DFT results

| formula | space group | system | method | longest center-to-vertex distance in the N coordination polyhedron [Å] | strain along the (001) plane normal [%] |
|---|---|---|---|---|---|
| InGa5N6 | Cm | -0.5% biaxial strain in the (001) plane | PBEsol | 2.115 | 0.409 |